Simulation summary

Q: What does DFT-PBEsol give for the scandium copper silver oxide Sc4Cu3AgO8 in R-3m?
A: The mixing enthalpy with respect to R-3m ScCuO2 and R-3m ScAgO2 is 12.31 meV/atom and the hole effective mass (harmonic mean over directions) is 0.905 m₀.